Computed values

crystal & space group & functional & remark & log moment slope with log volume & hydrostatic bulk modulus [GPa] \\
\hline
PrMnGe & P4/nmm & r²SCAN & 4f moments left out & 0.41 & 73.7 \\